Crystal	Space group	Method	D(E) averaged from about 0.4 eV below to about 0.4 eV above EF [states/eV per atom]
Ag3Cu4	R-3m	DFT (LDA)	0.289